Computed values

1. N diffusion along the coincidence interface of Mo(110) with N-terminated TiN(111), matched at 14:13 surface cells, rotated by 0.8°, TiN strained by 0.2% and -2.7%: DFT-r2SCAN (remark: this method missed its lab check; an idealized interface) activation enthalpy of diffusion in the [$\bar{1}$11] direction, including any defect formation enthalpy 2.24 eV, activation enthalpy of diffusion in the [1$\bar{1}$2] direction, including any defect formation enthalpy 2.24 eV, activation energy in the easiest direction minus the bulk value 1.44 eV, Q$_{gb}$,min − Q$_{bulk}$ + E$_{seg}$ -0.43 eV
2. lattice diffusion of Ni in fcc Rh: RPBE (remark: the same calculation in r2SCAN missed its lab check) activation enthalpy of diffusion, including any defect formation enthalpy 3.19 eV